Calculated properties

AsBO6Ti (space group P1) by HSE => volume per atom 13 Å3/atom
CuPS (space group C2/c) by HSEsol => volume per atom 17 Å3/atom